First-principles data

When GaLaO3 (Pnma) is measured, the density is 7.208 g/cm³ (perovskite, from unit-cell volume). When orthorhombic perovskite GaLaO3 is calculated with r2SCAN, the ρ is 7.21 g/cm³, the decomposition energy ΔE_d (compound minus competing phases) is -16 meV/atom and the cohesive energy is 6.02 eV per atom. When LaPS3 (space group Pna21) is calculated with r2SCAN, the ρ is 3.78 g/cm³, the decomposition energy ΔE_d (compound minus competing phases) is 105 meV/atom and the cohesive energy is 4.59 eV per atom. When K2P2S6 (space group Immm) is calculated with r²SCAN+rVV10, the ρ is 2.19 g/cm³, the decomposition energy ΔE_d (compound minus competing phases) is -46 meV/atom and the cohesive energy is 3.54 eV per atom. We ran r2SCAN on Ca2LaPt2 (space group P21/m) and found that its ρ is 7.26 g/cm³, its decomposition energy ΔE_d (compound minus competing phases) is 28 meV/atom, its cohesive energy is 4.86 eV per atom and its total density of states (TDOS) at E_F is 0.50 per eV per atom. When C2ScTa (space group I41/amd) is calculated with r2SCAN, the ρ is 8.94 g/cm³, the decomposition energy ΔE_d (compound minus competing phases) is 19 meV/atom, the cohesive energy is 7.61 eV per atom and the total density of states (TDOS) at E_F is 0.12 per eV per atom. When BaFe4O8Sr (space group P-31m) is calculated with r²SCAN+U, the ρ is 4.59 g/cm³ and the decomposition energy ΔE_d (compound minus competing phases) is -4 meV/atom. When Tl3HoS3 (space group P21/m) is calculated with r²SCAN+rVV10, the ρ is 7.39 g/cm³ and the decomposition energy ΔE_d (compound minus competing phases) is -8 meV/atom. When O9YZr4 (space group P1) is calculated with r2SCAN, the ρ is 5.77 g/cm³, the decomposition energy ΔE_d (compound minus competing phases) is 83 meV/atom and the cohesive energy is 7.39 eV per atom. We ran r²SCAN+rVV10 on Sb2Se (space group P-3m1) and found that its ρ is 6.14 g/cm³, its decomposition energy ΔE_d (compound minus competing phases) is 19 meV/atom, its cohesive energy is 2.89 eV per atom and its total density of states (TDOS) at E_F is 0.04 per eV per atom. When Y3Au (space group Pnma) is calculated with r2SCAN, the ρ is 6.62 g/cm³, the decomposition energy ΔE_d (compound minus competing phases) is 23 meV/atom, the cohesive energy is 4.45 eV per atom and the total density of states (TDOS) at E_F is 0.95 per eV per atom. We ran r2SCAN on Bi2MnTi4 (space group I4/mcm) and found that its ρ is 7.87 g/cm³, its decomposition energy ΔE_d (compound minus competing phases) is -75 meV/atom, its cohesive energy is 4.09 eV per atom and its total density of states (TDOS) at E_F is 0.38 per eV per atom. When CaMg2P2 (space group P-3m1) is calculated with r²SCAN+rVV10, the ρ is 2.34 g/cm³, the decomposition energy ΔE_d (compound minus competing phases) is -113 meV/atom and the cohesive energy is 3.73 eV per atom.